Simulation summary

We ran HSE06 (on a learned potential's structures, which DFT didn't relax again where its forces were small, with any size correction from that potential's own relaxations, and in HSE06's lattice) on GaAlO3 in R-3 (ion: Cu, by: interstitial, directions: 1) and found that its HSE06 migration barrier of interstitial Cu along the lowest-energy path is 1.42 eV.

We ran a search for hops corrected in HSE06 (with a learned potential, which alone relaxed some or all structures) on tetragonal Nd3Ge2Si4N11 in P4bm (ion: Cu, by: interstitial, directions: 1) (remark: here with no correction for the supercell's size) and found that its HSE06 migration barrier of interstitial Cu along the lowest-energy path is 2.71 eV.

We ran HSE06 (on a learned potential's structures, which DFT didn't relax again where its forces were small, with any size correction from that potential's own relaxations, and in HSE06's lattice) on rhombohedral Ta3Mg3N7 in R3 (ion: Cu, by: interstitial, directions: 1) and found that its HSE06 migration barrier of interstitial Cu along the lowest-energy path is 4.94 eV.

We ran HSE06 (on a learned potential's structures, which DFT didn't relax again where its forces were small, with any size correction from that potential's own relaxations, and in HSE06's lattice) on orthorhombic ScNaSiO4 in Pnma (ion: Cu, by: interstitial, directions: 1) and found that its HSE06 migration barrier of interstitial Cu along the lowest-energy path is 1.43 eV.

When Cs4(SO4)Te in Pmc21 (ion: Cu, by: interstitial, directions: 1) is calculated with HSE06 (on a learned potential's structures, which DFT didn't relax again where its forces were small, with any size correction from that potential's own relaxations, and in HSE06's lattice), the HSE06 migration barrier of interstitial Cu along the lowest-energy path is 1.19 eV.

When orthorhombic cesium metatitanate in Cmcm (ion: Cu, by: interstitial, directions: 1) is calculated with HSE06 (on a learned potential's structures, which DFT didn't relax again where its forces were small, with any size correction from that potential's own relaxations, and in HSE06's lattice) (remark: here with no correction for the supercell's size), the HSE06 migration barrier of interstitial Cu along the lowest-energy path is 1.14 eV.

When monoclinic ZrCe2O6 in C2/c (ion: Cu, by: interstitial, directions: 1) is calculated with a search for hops corrected in HSE06 (with a learned potential, which alone relaxed some or all structures) (remark: here with no correction for the supercell's size), the HSE06 migration barrier of interstitial Cu along the lowest-energy path is 1.77 eV.

When monoclinic Hf9Mg6N16 in C2/m is calculated with HSE06 (on a learned potential's structures, which DFT didn't relax again where its forces were small, with any size correction from that potential's own relaxations, and in HSE06's lattice) (remark: here with no correction for the supercell's size), the HSE06 migration barrier of interstitial Cu along the lowest-energy path is 0.61 eV.

When orthorhombic MnBiCa2O6 in Cmc21 is calculated with HSE06 (on a learned potential's structures, which DFT didn't relax again where its forces were small, with any size correction from that potential's own relaxations, and in HSE06's lattice), the HSE06 migration barrier of interstitial Cu along the lowest-energy path is 0.38 eV.

When tetragonal TiPb2O4 in P42/mbc (ion: Cu, by: interstitial, directions: 1) is calculated with a search for hops corrected in HSE06 (with a learned potential, which alone relaxed some or all structures), the HSE06 migration barrier of interstitial Cu along the lowest-energy path is 0.69 eV.

When orthorhombic nickel orthovanadate in Cmce is calculated with HSE06 (on a learned potential's structures, which DFT didn't relax again where its forces were small, with any size correction from that potential's own relaxations, and in HSE06's lattice), the HSE06 migration barrier of interstitial Cu along the lowest-energy path is 0.74 eV.

When monoclinic zinc pyrovanadate in P21/c (ion: Cu, by: interstitial, directions: 1) is calculated with a search for hops corrected in HSE06 (with a learned potential, which alone relaxed some or all structures), the HSE06 migration barrier of interstitial Cu along the lowest-energy path is 0.82 eV.

We ran HSE06 (on a learned potential's structures, which DFT didn't relax again where its forces were small, with any size correction from that potential's own relaxations, and in HSE06's lattice) on cubic trihafnium tetranitride in I-43d and found that its HSE06 migration barrier of interstitial Cu along the lowest-energy path is 1.98 eV.

We ran HSE06 (on a learned potential's structures, which DFT didn't relax again where its forces were small, with any size correction from that potential's own relaxations, and in HSE06's lattice) on rhombohedral TaFeNi2O6 in R3 (ion: Cu, by: interstitial, directions: 1) (remark: here with no correction for the supercell's size) and found that its HSE06 migration barrier of interstitial Cu along the lowest-energy path is 1.05 eV.

When trigonal Sc2Mn6O9 in P-31m (ion: Cu, by: interstitial, directions: 1) is calculated with HSE06 (on a learned potential's structures, which DFT didn't relax again where its forces were small, with any size correction from that potential's own relaxations, and in HSE06's lattice), the HSE06 migration barrier of interstitial Cu along the lowest-energy path is 4.23 eV.

We ran HSE06 (on a learned potential's structures, which DFT didn't relax again where its forces were small, with any size correction from that potential's own relaxations, and in HSE06's lattice) on rhombohedral AlSc3O6 in R-3 (ion: Cu, by: interstitial, directions: 1) and found that its HSE06 migration barrier of interstitial Cu along the lowest-energy path is 1.38 eV.